Calculated properties

crystal	space group	case	functional	result
h-BN	P63/mmc	C on N's site next to O on N's site, at the measured lattice, charge +1, spin 1/2, about Cs symmetry, nucleus: N with 3 B at 1.40 to 1.48 Å, 2.53 Å from the atom with the most spin	DFT-HSE06	isotropic ¹⁴N hyperfine coupling a 1.53 MHz; axial ¹⁴N hyperfine coupling b (A∥ = a + 2b) 2.52 MHz; quadrupole coupling eQVzz/h of ¹⁴N -0.42 MHz; field-gradient asymmetry η 0.24; net spin on the atom (in its Voronoi cell) 0.046 electrons; net s spin on the atom (in its PAW sphere) 0.001 electrons
wurtzite AlN	-	O replacing N neighboring Hf replacing Al, charge +1, spin 1/2, about C1 symmetry, nucleus: N with 4 Al at 1.88 to 1.90 Å, 3.61 Å from the atom with the most spin	PBEsol on HSE06 geometries	isotropic ¹⁴N hyperfine coupling a 27.4 MHz; axial ¹⁴N hyperfine coupling b (A∥ = a + 2b) 1.89 MHz; net spin on the atom (in its Voronoi cell) 0.056 electrons
hexagonal GaN	-	Zn replacing Ga neighboring B replacing Ga, charge 0, spin 1/2, about C1 symmetry, nucleus: N with 4 Ga at 1.94 to 1.96 Å, 2.98 Å from the atom with the most spin	DFT-HSE06	isotropic ¹⁴N hyperfine coupling a 4.82 MHz; axial ¹⁴N hyperfine coupling b (A∥ = a + 2b) 2.47 MHz; quadrupole coupling eQVzz/h of ¹⁴N -0.12 MHz; field-gradient asymmetry η 0.33; net spin on the atom (in its Voronoi cell) 0.043 electrons; net s spin on the atom (in its PAW sphere) 0.002 electrons